DFT results

Formula	Space group	Functional	Remark	Bulk elastic modulus [GPa]
CrFe3	Pm-3n	GGA-PBEsol	doubtful	203